HSE06 run on tetragonal LaIr₂GaGe(100) surface (P4/nmm, no. 129), 8.4 Å film finished: mean density of states in a window of roughly ±0.2 eV centred on EF = 0.387 states/eV per atom
N12 run on hexagonal ScInAl(11-20) surface (P-6m2, no. 187), 9.3 Å film (remark: doubtful) finished: mean density of states in a window of roughly ±0.2 eV centred on EF = 0.642 states/eV per atom
HISS run on monoclinic Pt₅Ge₂(001) surface (C2/c, no. 15), 11.1 Å film finished: mean density of states in a window of roughly ±0.2 eV centred on EF = 0.371 states/eV per atom
HSE06 run on TaPd2Zn (P4/mmm), (110) surface, 6.0 Å film finished: mean density of states in a window of roughly ±0.2 eV centred on EF = 0.461 states/eV per atom
optPBE-vdW run on rhombohedral PtPd₂Te₆ (R-3, no. 148) finished: mean density of states in a window of roughly ±0.2 eV centred on EF = 0.488 states/eV per atom
r2SCAN run on Ni4Al (I4/m), (001) surface, 7.1 Å film finished: mean density of states in a window of roughly ±0.2 eV centred on EF = 1.535 states/eV per atom
LDA run on tetragonal LaIrRhSnP(100) surface (P4/nmm, no. 129), 8.2 Å film finished: mean density of states in a window of roughly ±0.2 eV centred on EF = 0.661 states/eV per atom
HSE06 run on Mg₃RhCu₂, slab cut parallel to the (110) plane, about 9 Å thick, with Ag for the outermost Mg (remark: doubtful) finished: mean density of states in a window of roughly ±0.2 eV centred on EF = 0.276 states/eV per atom
HSEsol run on monoclinic TiAu₉(010) surface (C2/m, no. 12), 6.0 Å film finished: mean density of states in a window of roughly ±0.2 eV centred on EF = 0.356 states/eV per atom
optPBE-vdW run on TaPd5Al4 (P4/mmm), (110) surface, 8.4 Å film finished: mean density of states in a window of roughly ±0.2 eV centred on EF = 0.504 states/eV per atom
r²SCAN+SOC run on Y2ZrP3 (I4/mmm) finished: mean density of states in a window of roughly ±0.2 eV centred on EF = 0.253 states/eV per atom
HSE06 run on orthorhombic Zr₃FeN(110) surface (Cmcm, no. 63), 6.2 Å film finished: mean density of states in a window of roughly ±0.2 eV centred on EF = 0.602 states/eV per atom
PBEsol run on orthorhombic WCo₃ (Pmmn, no. 59) finished: mean density of states in a window of roughly ±0.2 eV centred on EF = 0.873 states/eV per atom, spin polarization ratio near the Fermi energy = -16.31 %, highest spin moment of any atom = 0.626 μB
optB86b-vdW run on monoclinic VMoAs₄ (Cm, no. 8) finished: mean density of states in a window of roughly ±0.2 eV centred on EF = 0.541 states/eV per atom
HSE06 run on orthorhombic Rh₅Ge₂Si(100) surface (Pbam, no. 55), 10.7 Å film finished: mean density of states in a window of roughly ±0.2 eV centred on EF = 0.431 states/eV per atom
r2SCAN run on tetragonal Hf₄ZrC₅(110) surface (I4/m, no. 87), 15.5 Å film finished: mean density of states in a window of roughly ±0.2 eV centred on EF = 0.116 states/eV per atom
HSE06 run on monoclinic ScZr₂Au₆ (C2/m, no. 12) finished: mean density of states in a window of roughly ±0.2 eV centred on EF = 0.297 states/eV per atom
HISS run on rhombohedral AlSnS₂(11-20) surface (R-3m, no. 166), 6.9 Å film finished: mean density of states in a window of roughly ±0.2 eV centred on EF = 0.168 states/eV per atom
HSE03+SOC run on orthorhombic Ag₃SeF₂(010) surface (Immm, no. 71), 7.7 Å film finished: mean density of states in a window of roughly ±0.2 eV centred on EF = 0.194 states/eV per atom
r2SCAN run on tetragonal Pd₃Al(101) surface (I4/mcm, no. 140), 6.7 Å film finished: mean density of states in a window of roughly ±0.2 eV centred on EF = 0.361 states/eV per atom
r²SCAN+SOC run on tetragonal CaFePN (P4/nmm, no. 129) finished: mean density of states in a window of roughly ±0.2 eV centred on EF = 0.268 states/eV per atom
HLE17 run on tetragonal SrCo₂GeP(100) surface (I4mm, no. 107), 7.5 Å film finished: mean density of states in a window of roughly ±0.2 eV centred on EF = 0.618 states/eV per atom
HSE06 run on orthorhombic WSi₂C₃(100) surface (Imm2, no. 44), 7.6 Å film finished: mean density of states in a window of roughly ±0.2 eV centred on EF = 0.198 states/eV per atom
r2SCAN run on cubic MnRhNiGa (F-43m, no. 216) finished: mean density of states in a window of roughly ±0.2 eV centred on EF = 0.278 states/eV per atom, mean Fermi speed = 6.849 10⁵ m/s, spin polarization ratio near the Fermi energy = 34.14 %, highest spin moment of any atom = 3.858 μB